Simulation summary

When Ag2S (P21/c) is measured, the cohesive energy is 3.03 eV per atom (heats of formation). When Ag2S (α, monoclinic, P21/c) is measured, the density is 7.3 g/cm³.
Task: estimate the r²SCAN+rVV10 result for cubic Ag$_2$S in Fd$\bar{3}$m, cubic.
Answer: theoretical density 7.49 g cm⁻³, energy above the lowest-energy combination of other phases 11 meV atom⁻¹, E$_{coh}$ 3.24 eV atom⁻¹ and N(E$_F$) 0.02 per eV per atom

Task: estimate the rev-vdW-DF2 result for hexagonal LiGeCl$_3$ in P6$_3$, hexagonal.
Answer: calculated electronic band gap 3.08 eV